the reaction AlHBr2* → AlHBr* + Br* on Al-terminated γ-TiAl(110)
functional: rev-vdW-DF2
Al-Br distance in the transition state (breaking bond): 3.38 Å
magnitude of the transition state's imaginary frequency (rigid slab): 46 cm-1
net Bader charge on the adsorbate in the transition state: -1.50 e
zero-point correction to the forward barrier: -0.02 eV

AlBr* → Al* + Br* on Al-terminated Al₃Ti(110)
functional: rev-vdW-DF2
Al-Br distance in the transition state (breaking bond): 2.91 Å
magnitude of the transition state's imaginary frequency (rigid slab): 42 cm-1
net Bader charge on the adsorbate in the transition state: -0.56 e
zero-point correction to the forward barrier: -0.02 eV

Al(CH₃)₂Br(a) → Al(CH₃)₂(a) + Br(a) on the Mo(111) facet
functional: rev-vdW-DF2
Al-Br distance in the transition state (breaking bond): 3.90 Å
magnitude of the transition state's imaginary frequency (rigid slab): 44 cm-1
net Bader charge on the adsorbate in the transition state: -0.38 e
zero-point correction to the forward barrier: 0.00 eV